Computed values

r2SCAN+rVV10 predicts that F6 Ir1 N1 O2 (P2/m) has a formation energy per atom of -1.27 eV/atom.

r2SCAN+rVV10 predicts that CsPo (P-62m) has a formation energy per atom of -0.91 eV/atom.

r2SCAN+D4 predicts that (S2N2)(SF2)2 (C2/m) has a formation energy per atom of -0.37 eV/atom.

DFT-r2SCAN gives La3 Ru1 Tl1 (Pm-3m) a formation energy per atom of -0.38 eV/atom.

DFT-r2SCAN predicts that Ga1 Pd2 U1 (Pnma) has a formation energy per atom of -0.61 eV/atom.

DFT-r2SCAN gives C4 Mo1 Ti2 V1 (I4/mmm) a formation energy per atom of -0.62 eV/atom.

r2SCAN+rVV10 gives AgBi2O2Br3 (I4/mmm) a formation energy per atom of -1.05 eV/atom.

r2SCAN+rVV10 predicts that Br4 Fr2 Pd1 (P4/mmm) has a formation energy per atom of -1.32 eV/atom.

r2SCAN+rVV10 predicts that Pt2 S3 Tl1 (P-3m1) has a formation energy per atom of -0.53 eV/atom.

DFT-r2SCAN predicts that HZO (HfZrO4) (P-4m2) has a formation energy per atom of -3.73 eV/atom.

DFT-r2SCAN gives Ba2 Be1 Bi1 N1 (Cmcm) a formation energy per atom of -1.00 eV/atom.

r2SCAN+U gives Mn1 Ni1 O6 U1 (P312) a formation energy per atom of -2.28 eV/atom.

DFT-r2SCAN predicts that NiHfN2 (I41/amd) has a formation energy per atom of -1.02 eV/atom.

DFT-r2SCAN gives Hf1 P1 Re1 (P-62m) a formation energy per atom of -0.91 eV/atom.

r2SCAN+rVV10 gives Ba1 F8 Ga2 (P4/mmm) a formation energy per atom of -3.25 eV/atom.

DFT-r2SCAN predicts that Hf1 N2 W1 (P63/mmc) has a formation energy per atom of -0.95 eV/atom.

DFT-r2SCAN gives As1 La2 Te1 (R-3m) (no spin) a formation energy per atom of -1.90 eV/atom.

DFT-r2SCAN predicts that B1 C1 Mn2 O6 (P-1) has a formation energy per atom of -2.01 eV/atom.

DFT-r2SCAN predicts that Na1 O6 Te1 V1 (P3) has a formation energy per atom of -1.78 eV/atom.

DFT-PBE gives Ag2Te (P63/m) a formation energy per atom of 0.00 eV/atom. In experiments on Ag2Te (P21/c), the formation enthalpy is -37.2 kJ/mol, or -0.129 eV/atom (298 K).

r2SCAN+U+rVV10 gives RbVWBr6 (P21/m) a formation energy per atom of -1.13 eV/atom.

r2SCAN+U predicts that Co4U2O9 (P3c1) has a formation energy per atom of -2.33 eV/atom.

DFT-PBE gives Ge (I-43d) a formation energy per atom of 0.23 eV/atom.

r2SCAN+U predicts that Li2LaNiO4 (I-42m) has a formation energy per atom of -2.23 eV/atom.